binary-encounter-Bethe (BEB) theory on Hartree-Fock orbitals with an ωB97M-V threshold gives gaseous SnMe(NH2)3 (name: triamido(methyl)tin) (remark: this method missed its lab check) a maximum total ionisation cross section by electron impact of 14.3 Å².
binary-encounter-Bethe (BEB) theory on Hartree-Fock orbitals with an ωB97M-V threshold gives gaseous SnF(NH2) (name: amidofluorotin) (remark: this method missed its lab check) a maximum total ionisation cross section by electron impact of 7.29 Å².
binary-encounter-Bethe (BEB) theory on Hartree-Fock orbitals with an ωB97M-V threshold gives gaseous CoCp(vtms) (name: (cyclopentadienyl)(vinyltrimethylsilane)cobalt) (remark: not checked against measurements) a maximum total ionisation cross section by electron impact of 29.6 Å² and an electron kinetic energy at the ionisation cross-section peak (E_peak) of 78 eV.
binary-encounter-Bethe (BEB) theory on Hartree-Fock orbitals with an ωB97M-V threshold gives gaseous MgCp(SMe) (name: (cyclopentadienyl)(methanethiolato)magnesium) (remark: this method missed its lab check) a maximum total ionisation cross section by electron impact of 20.2 Å².
binary-encounter-Bethe (BEB) theory on G0W0 levels//ωB97X-D3(BJ) gives gaseous SnH3(OiPr) (name: trihydrido(isopropoxo)tin) (remark: this method missed its lab check) a maximum total ionisation cross section by electron impact of 15.7 Å².
binary-encounter-Bethe (BEB) theory on G0W0 levels//ωB97X-D3(BJ) gives gaseous NiOBr (name: bromooxonickel) (remark: not checked against measurements) a maximum total ionisation cross section by electron impact of 8.80 Å² and an electron kinetic energy at the ionisation cross-section peak (E_peak) of 83 eV.
binary-encounter-Bethe (BEB) theory on G0W0 levels//ωB97X-D3(BJ) gives gaseous HfCp(NH2)3 (name: triamido(cyclopentadienyl)hafnium) (remark: not checked against measurements) a maximum total ionisation cross section by electron impact of 26.1 Å² and an electron kinetic energy at the ionisation cross-section peak (E_peak) of 72 eV.
binary-encounter-Bethe (BEB) theory on G0W0 levels//ωB97X-D3(BJ) predicts that gaseous Pt(CO)3 (name: tricarbonylplatinum) (remark: not checked against measurements) has a maximum total ionisation cross section by electron impact of 15.5 Å² and an electron kinetic energy at the ionisation cross-section peak (E_peak) of 86 eV.
binary-encounter-Bethe (BEB) theory on G0W0 levels//ωB97X-D3(BJ) predicts that gaseous EtSH (name: ethanethiol) (remark: this method missed its lab check) has a maximum total ionisation cross section by electron impact of 10.3 Å².
binary-encounter-Bethe (BEB) theory on G0W0 levels//ωB97X-D3(BJ) gives gaseous IrO(OH) (name: hydroxooxoiridium) (remark: not checked against measurements) a maximum total ionisation cross section by electron impact of 9.54 Å² and an electron kinetic energy at the ionisation cross-section peak (E_peak) of 82 eV.
binary-encounter-Bethe (BEB) theory on G0W0 levels//ωB97X-D3(BJ) predicts that gaseous RuCl2(NH2) (name: amidodichlororuthenium) (remark: not checked against measurements) has a maximum total ionisation cross section by electron impact of 15.9 Å² and an electron kinetic energy at the ionisation cross-section peak (E_peak) of 72 eV.
binary-encounter-Bethe (BEB) theory on G0W0 levels//ωB97X-D3(BJ) gives gaseous MoCpMe (name: (cyclopentadienyl)(methyl)molybdenum) (remark: not checked against measurements) a maximum total ionisation cross section by electron impact of 23.2 Å² and an electron kinetic energy at the ionisation cross-section peak (E_peak) of 66 eV.
binary-encounter-Bethe (BEB) theory on Hartree-Fock orbitals with an ωB97M-V threshold gives gaseous SiCl2(py) (name: dichloro(pyridine)silicon) (remark: this method missed its lab check) a maximum total ionisation cross section by electron impact of 21.2 Å².
binary-encounter-Bethe (BEB) theory on Hartree-Fock orbitals with an ωB97M-V threshold gives gaseous SiCl2I (name: dichloroiodosilyl radical) (remark: this method missed its lab check) a maximum total ionisation cross section by electron impact of 13.9 Å².
binary-encounter-Bethe (BEB) theory on G0W0 levels//ωB97X-D3(BJ) gives gaseous PbS2 (name: lead disulfide) (remark: this method missed its lab check; too low, as an outer core shell is left out) a maximum total ionisation cross section by electron impact of 12.5 Å².
binary-encounter-Bethe (BEB) theory on G0W0 levels//ωB97X-D3(BJ) predicts that gaseous Ir(EtCp)(cod) (name: (1,5-cyclooctadiene)(ethylcyclopentadienyl)iridium) (remark: not checked against measurements) has a maximum total ionisation cross section by electron impact of 49.2 Å² and an electron kinetic energy at the ionisation cross-section peak (E_peak) of 70 eV.
binary-encounter-Bethe (BEB) theory on Hartree-Fock orbitals with an ωB97M-V threshold predicts that gaseous SbPhCl2 (name: dichloro(phenyl)antimony) (remark: this method missed its lab check) has a maximum total ionisation cross section by electron impact of 22.2 Å².
binary-encounter-Bethe (BEB) theory on G0W0 levels//ωB97X-D3(BJ) gives gaseous Nb(NtBu)Br3 (name: tribromo(tert-butylimido)niobium) (remark: not checked against measurements) a maximum total ionisation cross section by electron impact of 30.8 Å² and an electron kinetic energy at the ionisation cross-section peak (E_peak) of 68 eV.
binary-encounter-Bethe (BEB) theory on G0W0 levels//ωB97X-D3(BJ) predicts that gaseous HfCl4(NHMe2) (name: tetrachloro(dimethylamine)hafnium) (remark: not checked against measurements) has a maximum total ionisation cross section by electron impact of 26.2 Å² and an electron kinetic energy at the ionisation cross-section peak (E_peak) of 70 eV.
binary-encounter-Bethe (BEB) theory on Hartree-Fock orbitals with an ωB97M-V threshold predicts that gaseous SiMe2Cl2 (name: dichlorodimethylsilane) (remark: this method missed its lab check) has a maximum total ionisation cross section by electron impact of 14.5 Å².
binary-encounter-Bethe (BEB) theory on G0W0 levels//ωB97X-D3(BJ) gives gaseous CrOF (name: fluorooxochromium) (remark: not checked against measurements) a maximum total ionisation cross section by electron impact of 6.40 Å² and an electron kinetic energy at the ionisation cross-section peak (E_peak) of 106 eV.
binary-encounter-Bethe (BEB) theory on Hartree-Fock orbitals with an ωB97M-V threshold predicts that gaseous GaHMeCl (name: chlorohydrido(methyl)gallium) (remark: this method missed its lab check) has a maximum total ionisation cross section by electron impact of 9.39 Å².
binary-encounter-Bethe (BEB) theory on G0W0 levels//ωB97X-D3(BJ) predicts that gaseous Rh(MeCp) (name: (methylcyclopentadienyl)rhodium) (remark: not checked against measurements) has a maximum total ionisation cross section by electron impact of 24.1 Å² and an electron kinetic energy at the ionisation cross-section peak (E_peak) of 70 eV.
binary-encounter-Bethe (BEB) theory on Hartree-Fock orbitals with an ωB97M-V threshold gives gaseous SiF3(Me-amd) (name: (N,N'-dimethylacetamidinato)trifluorosilane) (remark: this method missed its lab check) a maximum total ionisation cross section by electron impact of 17.4 Å².